rhombohedral PbSnSTe in R3m, No. 160, (11-20)-oriented surface, 6.5-Å-thick slab; HSE06 hybrid DFT; ionization potential 4.6 eV
orthorhombic Mn2HgS3 in Imm2, No. 44, (100)-oriented surface, 4.1-Å-thick slab; revPBE; ionization potential 4.4 eV
rhombohedral ordered ZnSe0.2Te0.8 in R3m, No. 160, (11-20)-oriented surface, 4.2-Å-thick slab; DFT (PBE); ionization potential 5.5 eV
CsKO in F-43m, (110) surface, 11.7 Å film; DFT-LDA; ionization potential 2.5 eV
ZrTiO4 in Pmn21, (100) surface, 3.9 Å film; r2SCAN meta-GGA; ionization potential 7.9 eV
orthorhombic disilicon dinitride oxide (Si2N2O) in Cmc21, No. 36, (010)-oriented surface, 5.5-Å-thick slab; r2SCAN meta-GGA; ionization potential 6.6 eV
Sr2PbO4-type cadmium stannate, (010)-oriented surface, 5.0-Å-thick slab; DFT-LDA; ionization potential 6.0 eV
layered hexagonal aluminum nitride, (10-10)-oriented surface, 14.3-Å-thick slab; PBE0@PBE; ionization potential 5.8 eV [measured: AlN (P63mc): ionisation energy = 9.5 eV (air-exposed epitaxial film, unchanged after sputter and anneal, synchrotron ARUPS)]
MoTe4Br in P-1, sheet, 2 layers; DFT-LDA; ionization potential 5.1 eV
MgZn2Te3, (100) film, t_film ≈ 11 Å, surface ∥ parent {110}_cubic; DFT (PBEsol); ionization potential 5.4 eV
SnPtS4 in C2/m, sheet, 1 layer; rev-vdW-DF2; ionization potential 6.3 eV
ordered Si0.75Ge0.25C, sheet; DFT (PBE); ionization potential 5.0 eV
GeSb2Se4 in R3m, sheet, 1 layer; DFT-LDA (remark: doubtful); ionization potential 5.8 eV
orthorhombic tantalum pentoxide (Ta2O5) in Pmmn, No. 59, (010)-oriented surface, 6.6-Å-thick slab; DFT (PBE); ionization potential 5.6 eV
antifluorite magnesium stannide, (111)-oriented surface, 11.8-Å-thick slab; DFT-LDA; ionization potential 3.6 eV
HfZrS4 in P2/m, sheet, 1 layer; HSEsol; ionization potential 7.0 eV
orthorhombic ordered TiSe0.5S0.5 in Imm2, No. 44, (100)-oriented surface, 6.6-Å-thick slab; rev-vdW-DF2; ionization potential 4.1 eV
MoSeTe in P63mc, sheet, 1 layer; LDA+SOC (remark: doubtful); ionization potential 4.9 eV
orthorhombic Ge5Si in Imm2, No. 44, (010)-oriented surface, H-terminated 6.0 Å slab; HSE06@PBE; ionization potential 5.0 eV
gallium(II) sulfide (GaS), sheet; RPBE; ionization potential 6.2 eV
cubic BaCl2 in Fm-3m, (110) surface, 7.7 Å film; PBEsol+D3(BJ); ionization potential 5.7 eV
monoclinic In3PAsSb in Cm, No. 8, (010)-oriented surface, 4.4-Å-thick slab; DFT (PBE); ionization potential 5.1 eV
Na4SSe in P4/mmm, (101) surface, 7.7 Å film; r2SCAN meta-GGA; ionization potential 4.2 eV
In2SeS in P-3m1, sheet, 3 layers; PBE+D3(BJ) (remark: doubtful); ionization potential 5.6 eV
tetragonal silver perrhenate (AgReO4) in I41/a, No. 88, (001)-oriented surface, 11.6-Å-thick slab; rSCAN; ionization potential 7.4 eV
tetragonal SnSi5 in I-4m2, No. 119, (100)-oriented surface, H-terminated 4.0 Å slab; DFT (PBEsol); ionization potential 4.7 eV
ordered Al0.625Ga0.375Te0.5Se0.5, sheet; HSE06@PBE (remark: doubtful); ionization potential 5.5 eV
zinc-blende gallium arsenide in F-43m, No. 216, (110)-oriented surface, 10.0-Å-thick slab; PBEsol+D3; ionization potential 4.8 eV [measured: ionisation energy = 5.4 eV (single crystal, (110) face, cleaved surface, photoelectric yield spectra)]
rhombohedral GaAlO3 in R3c, No. 161, (11-20)-oriented surface, 7.3-Å-thick slab; DFT (PBE); ionization potential 7.1 eV
tetragonal ordered RbCl0.5I0.5 in P4/mmm, No. 123, (110)-oriented surface, 14.6-Å-thick slab; revPBE+D3(BJ); ionization potential 4.7 eV
orthorhombic TaNbO5 in Pmn21, No. 31, (100)-oriented surface, 9.6-Å-thick slab; DFT (PBE); ionization potential 6.0 eV
InGa2Se2S in Cm, sheet, 1 layer; DFT (PBE) (remark: doubtful); ionization potential 5.7 eV